Calculated properties

Calculations on the (11-20) facet of AlGaP₂ [P3m1, No. 156] (film thickness 3.8 Å) with r²SCAN yield an E_surf of 0.74 J m-2.